{"formula": "wurtzite BeO", "sg": "P6_3mc, hexagonal", "case": "interstitial hydrogen adjacent to an oxygen-site vacancy (H_i–V_O), charge +1, C3v symmetry, atom: the defect's H, with 4 Be as neighbours", "xc": "r2SCAN", "remark": "the H fills the vacancy", "on-site force constant (stiffest axis, with all other atoms held) [eV/Å²]": 4.38, "on-site force constant (middle axis, with all other atoms held) [eV/Å²]": 4.37, "on-site force constant (softest axis, with all other atoms held) [eV/Å²]": 4.03, "harmonic zero-point energy with H less that with D [meV]": 57}
{"formula": "h-BN", "sg": "P6_3/mmc, hexagonal", "case": "substitutional carbon impurity at the boron site adjacent to a substitutional aluminum impurity at the boron site (CB–AlB), at the measured lattice, charge +1, C1 symmetry, atom: the defect's C, with 3 N as neighbours", "xc": "r2SCAN", "on-site force constant (stiffest axis, with all other atoms held) [eV/Å²]": 69.8, "on-site force constant (middle axis, with all other atoms held) [eV/Å²]": 59.9, "on-site force constant (softest axis, with all other atoms held) [eV/Å²]": 21.3}
{"formula": "4H-SiC", "case": "carbon-site vacancy adjacent to a substitutional sulfur impurity at the carbon site (VC–SC), 4H polytype, charge +2, Cs symmetry, atom: the defect's S, with 4 Si as neighbours", "xc": "r2SCAN", "on-site force constant (stiffest axis, with all other atoms held) [eV/Å²]": 19.4, "on-site force constant (middle axis, with all other atoms held) [eV/Å²]": 19.0, "on-site force constant (softest axis, with all other atoms held) [eV/Å²]": 13.4}
{"formula": "ZnSe", "case": "interstitial hydrogen adjacent to a substitutional lithium impurity at the zinc site (H_i–Li_Zn), charge 0, C3v symmetry, atom: the defect's H, with 1 Se as neighbours", "xc": "r2SCAN", "remark": "the cell may be too small", "on-site force constant (stiffest axis, with all other atoms held) [eV/Å²]": 20.9, "on-site force constant (middle axis, with all other atoms held) [eV/Å²]": 0.58, "on-site force constant (softest axis, with all other atoms held) [eV/Å²]": 0.58, "harmonic zero-point energy with H less that with D [meV]": 57}
{"formula": "AlN", "case": "substitutional carbon impurity at the nitrogen site adjacent to a substitutional carbon impurity at the nitrogen site (CN–CN), charge +3, Cs symmetry, atom: one of the defect's two C, with 1 C and 4 Al as neighbours", "xc": "r2SCAN", "on-site force constant (stiffest axis, with all other atoms held) [eV/Å²]": 45.7, "on-site force constant (middle axis, with all other atoms held) [eV/Å²]": 18.6, "on-site force constant (softest axis, with all other atoms held) [eV/Å²]": 6.21}
{"formula": "GaN", "case": "substitutional indium impurity at the gallium site adjacent to a substitutional boron impurity at the gallium site (InGa–BGa), charge 0, C1 symmetry, atom: the defect's B, with 4 N as neighbours", "xc": "r2SCAN", "remark": "the defect has a further local mode, which wasn't calculated", "on-site force constant (stiffest axis, with all other atoms held) [eV/Å²]": 18.2, "on-site force constant (middle axis, with all other atoms held) [eV/Å²]": 15.6, "on-site force constant (softest axis, with all other atoms held) [eV/Å²]": 14.3}
{"formula": "monoclinic ZrO2", "sg": "P21/c", "case": "C on O's site next to Mg on Zr's site, charge 0, at a 3-fold site of O, C1 symmetry, atom: the defect's C, with 1 O, 3 Zr and 1 Mg as neighbours", "xc": "r2SCAN", "on-site force constant (stiffest axis, with all other atoms held) [eV/Å²]": 41.9, "on-site force constant (middle axis, with all other atoms held) [eV/Å²]": 7.94, "on-site force constant (softest axis, with all other atoms held) [eV/Å²]": 4.98}
{"formula": "α-Al2O3", "case": "substitutional silicon impurity at the aluminum site adjacent to a substitutional germanium impurity at the aluminum site (SiAl–GeAl), charge -2, C3 symmetry, atom: the defect's Si, with 3 O and 1 Ge as neighbours", "xc": "r2SCAN", "on-site force constant (stiffest axis, with all other atoms held) [eV/Å²]": 48.2, "on-site force constant (middle axis, with all other atoms held) [eV/Å²]": 48.1, "on-site force constant (softest axis, with all other atoms held) [eV/Å²]": 32.0}
{"formula": "2H-WS2", "case": "tungsten-site vacancy adjacent to a substitutional nitrogen impurity at the sulfur site (VW–NS), 2H polytype, at the measured lattice, charge 0, Cs symmetry, atom: the defect's N, with 1 S and 2 W as neighbours", "xc": "r2SCAN", "on-site force constant (stiffest axis, with all other atoms held) [eV/Å²]": 19.8, "on-site force constant (middle axis, with all other atoms held) [eV/Å²]": 11.7, "on-site force constant (softest axis, with all other atoms held) [eV/Å²]": 4.97}
{"formula": "cuprite Cu2O", "case": "substitutional nitrogen impurity at the oxygen site adjacent to a substitutional chlorine impurity at the oxygen site (NO–ClO), charge 0, Cs symmetry, atom: the defect's N, with 5 Cu as neighbours", "xc": "r2SCAN", "remark": "the structure may be metastable in r2SCAN", "on-site force constant (stiffest axis, with all other atoms held) [eV/Å²]": 23.0, "on-site force constant (middle axis, with all other atoms held) [eV/Å²]": 19.5, "on-site force constant (softest axis, with all other atoms held) [eV/Å²]": 15.9}
{"formula": "alpha-quartz GeO2", "case": "substitutional phosphorus impurity at the germanium site adjacent to a substitutional nitrogen impurity at the oxygen site (PGe–NO), charge 0, C1 symmetry, atom: the defect's P, with 1 N and 3 O as neighbours", "xc": "r2SCAN", "on-site force constant (stiffest axis, with all other atoms held) [eV/Å²]": 69.5, "on-site force constant (middle axis, with all other atoms held) [eV/Å²]": 51.3, "on-site force constant (softest axis, with all other atoms held) [eV/Å²]": 45.3}
{"formula": "zinc-blende AlAs", "sg": "F-43m", "case": "C on As's site next to interstitial H, charge -2, C2v symmetry, atom: the defect's H, with 2 Al as neighbours", "xc": "r2SCAN", "on-site force constant (stiffest axis, with all other atoms held) [eV/Å²]": 6.07, "on-site force constant (middle axis, with all other atoms held) [eV/Å²]": 5.50, "on-site force constant (softest axis, with all other atoms held) [eV/Å²]": 2.33, "harmonic zero-point energy with H less that with D [meV]": 59}
{"formula": "zinc-blende CdTe", "sg": "F-43m", "case": "vacancy of Cd next to interstitial H, charge -1, C3v symmetry, atom: the defect's H, with 1 Te as neighbours", "xc": "r2SCAN", "on-site force constant (stiffest axis, with all other atoms held) [eV/Å²]": 15.6, "on-site force constant (middle axis, with all other atoms held) [eV/Å²]": 0.52, "on-site force constant (softest axis, with all other atoms held) [eV/Å²]": 0.52, "harmonic zero-point energy with H less that with D [meV]": 51}
{"formula": "HfO2", "sg": "Pca2_1, orthorhombic", "case": "substitutional silicon impurity at the hafnium site adjacent to a substitutional carbon impurity at the oxygen site (SiHf–CO), charge -2, at a 4-fold site of O, C1 symmetry, atom: the defect's C, with 1 Si, 3 Hf and 3 O as neighbours", "xc": "r2SCAN", "on-site force constant (stiffest axis, with all other atoms held) [eV/Å²]": 27.8, "on-site force constant (middle axis, with all other atoms held) [eV/Å²]": 17.2, "on-site force constant (softest axis, with all other atoms held) [eV/Å²]": 13.4}
{"formula": "alpha-SnO", "case": "substitutional nitrogen impurity at the oxygen site adjacent to a substitutional fluorine impurity at the oxygen site (NO–FO), charge 0, C2 symmetry, atom: the defect's F, with 4 Sn, 3 O and 1 N as neighbours", "xc": "r2SCAN", "on-site force constant (stiffest axis, with all other atoms held) [eV/Å²]": 5.96, "on-site force constant (middle axis, with all other atoms held) [eV/Å²]": 5.47, "on-site force constant (softest axis, with all other atoms held) [eV/Å²]": 1.79}
{"formula": "C", "sg": "Fd-3m", "case": "N on C's site next to N on C's site, charge 0, D3d symmetry, atom: one of the defect's two N, with 3 C as neighbours", "xc": "r2SCAN", "on-site force constant (stiffest axis, with all other atoms held) [eV/Å²]": 52.4, "on-site force constant (middle axis, with all other atoms held) [eV/Å²]": 51.2, "on-site force constant (softest axis, with all other atoms held) [eV/Å²]": 29.7}
{"formula": "InP", "case": "phosphorus-on-indium antisite defect adjacent to a substitutional nitrogen impurity at the phosphorus site (PIn–NP), charge 0, C3v symmetry, atom: the defect's N, with 3 In as neighbours", "xc": "r2SCAN", "remark": "further local modes may be missing", "on-site force constant (stiffest axis, with all other atoms held) [eV/Å²]": 16.9, "on-site force constant (middle axis, with all other atoms held) [eV/Å²]": 16.8, "on-site force constant (softest axis, with all other atoms held) [eV/Å²]": 1.78}
{"formula": "fluorite CaF2", "case": "substitutional oxygen impurity at the fluorine site adjacent to a substitutional sodium impurity at the calcium site (OF–NaCa), charge +2, Cs symmetry, atom: the defect's O, with 3 F and 1 Na as neighbours", "xc": "r2SCAN", "remark": "the structure may be metastable in r2SCAN; the structure changed as it relaxed", "on-site force constant (stiffest axis, with all other atoms held) [eV/Å²]": 27.1, "on-site force constant (middle axis, with all other atoms held) [eV/Å²]": 11.4, "on-site force constant (softest axis, with all other atoms held) [eV/Å²]": 7.28}
{"formula": "ZnO", "case": "substitutional silicon impurity at the zinc site adjacent to a substitutional nitrogen impurity at the oxygen site (SiZn–NO), charge +1, Cs symmetry, atom: the defect's Si, with 3 O and 1 N as neighbours", "xc": "r2SCAN", "on-site force constant (stiffest axis, with all other atoms held) [eV/Å²]": 41.3, "on-site force constant (middle axis, with all other atoms held) [eV/Å²]": 33.8, "on-site force constant (softest axis, with all other atoms held) [eV/Å²]": 33.2}
{"formula": "molybdenite (MoS2)", "sg": "P6_3/mmc, hexagonal", "case": "substitutional phosphorus impurity at the sulfur site adjacent to a substitutional oxygen impurity at the sulfur site (PS–OS), 2H polytype, at the measured lattice, charge -1, C3v symmetry, atom: the defect's O, with 3 Mo as neighbours", "xc": "r2SCAN", "on-site force constant (stiffest axis, with all other atoms held) [eV/Å²]": 16.1, "on-site force constant (middle axis, with all other atoms held) [eV/Å²]": 12.8, "on-site force constant (softest axis, with all other atoms held) [eV/Å²]": 12.6}
{"formula": "Ge", "case": "sulfur at a substitutional site adjacent to carbon at a substitutional site (SGe–CGe), at the measured lattice, charge 0, C3v symmetry, atom: the defect's C, with 3 Ge as neighbours", "xc": "r2SCAN", "on-site force constant (stiffest axis, with all other atoms held) [eV/Å²]": 19.0, "on-site force constant (middle axis, with all other atoms held) [eV/Å²]": 19.0, "on-site force constant (softest axis, with all other atoms held) [eV/Å²]": 2.81}